First-principles data

PBEsol ΔSCF on r²SCAN+rVV10 geometries run on adsorbate-free cubic-phase TaN(100) with structural distortion, surface Ta atom (bonded to 5 N and H; 0.7 Å below the adsorbate-free surface's top heavy atom) beside intact adsorbed Sn(NMe2)4, adsorption density 0.65 nm⁻² (remark: its lab check passed, but had no case like this; the thin slab distorts; the surface is metastable, as it has a lower form; the slab is probably too thin, so it may be 0.4 eV off; at best metastable, as a reacted form is lower) finished: Ta 4f7/2 chemical shift referenced to the substrate's own Ta 4f7/2 line = -0.29 eV